We ran HSE12s on tetragonal Mn5Ga2Ge (space group I-4m2) (-2% biaxial strain parallel to (001)) (remark: not the ground state) and found that its total magnetic moment per atom is 0.0 Bohr magnetons per atom.
When tetragonal Fe5Pt4Ni (space group P4/mmm) (+1.5% strain along [001], no Poisson relaxation) is calculated with DFT-PBEsol, the total magnetic moment per atom is 1.6 Bohr magnetons per atom.
When VGaF3 (space group Pm-3m) is calculated with MS1, the total magnetic moment per atom is 0.0 Bohr magnetons per atom.
When 1T-MnTe2 (space group P-3m1) is calculated with r2SCAN-L, the total magnetic moment per atom is 1.0 Bohr magnetons per atom.
When Ru3Co5 (space group Cmmm) is calculated with DFT (LDA), the total magnetic moment per atom is 0.6 Bohr magnetons per atom.
When MnGeN2 (space group R-3m) is calculated with MN15-L (remark: not the ground state), the total magnetic moment per atom is 0.0 Bohr magnetons per atom.
We ran PBEsol+SOC on Ca3RuFe2O9 (space group P4/mmm) (on the lattice of Sr3RuFe2O9) and found that its total magnetic moment per atom is 0.5 Bohr magnetons per atom.
We ran optPBE-vdW on orthorhombic AgCu4CoSn2 (space group Pmm2) (+1% biaxial strain parallel to (010)) (remark: doubtful) and found that its total magnetic moment per atom is 0.1 Bohr magnetons per atom.